Simulation summary

crystal; symmetry; case; functional; remark; result
ordered Ge1.25Si1.75C; Pm; -1% uniaxial strain along [001]; r2SCAN; -; "cell length a 7.111 Å; cell parameter along the b axis 3.523 Å; unit-cell edge length c 10.49 Å; ρ 4.072 g/cm3; mean distance to the closest neighbouring atom 2.072 Å; shortest center-to-vertex distance in the Ge coordination polyhedron 2.007 Å"
FeMnSr3O7; Cmcm; -; HSE12s; not the ground state; theoretical energy gap 0.0 eV
Y2V2O7; Fd-3m; at 3 GPa; r2SCAN; -; "spin polarization near the Fermi level 99.96 %; maximum site-projected spin moment 1.013 μ_B"
CoRuV6; Pm-3; -; PBEsol; -; ΔE_f -0.2 eV atom⁻¹
ordered InP0.5As0.25Sb0.25; P3m1; -; PBEsol; -; ΔE_f -0.1 eV atom⁻¹
Ge7Si5; Pm; -; GFN1-xTB (tight binding); without LO-TO splitting; highest optical phonon frequency at Γ 433 cm⁻¹
Al4MgY; F-43m; -; HSE06; -; theoretical energy gap 0.0 eV
KFeO3; Pm-3m; on the lattice of KOsO3; LAK; -; net spin moment 0.9 μB/atom
Al4Ga2N5P; P3m1; -; MS1; -; ΔE_f -0.9 eV atom⁻¹
Pt3Ti2S3Se7; P3m1; at 2 GPa; OFR2; -; D(E) averaged from about 0.4 eV below to about 0.4 eV above E_F 0.278 states/eV per atom
CrCsSe2; R-3m; -; WC; -; "elastic stiffness c33 91.78 GPa; elastic stiffness c44 30.04 GPa; maximum site-projected spin moment 2.826 μ_B; MAE (positive for easy axis) 0.011 meV per atom; E_MCA/V (easy axis positive) 0.071 MJ/m³; element-resolved orbital moment for the most magnetic element -0.004 μ_B"
SnHg2Cd3Se6; C2; on the lattice of SnHg2Zn3Se6; HSE06; -; theoretical energy gap 0.0 eV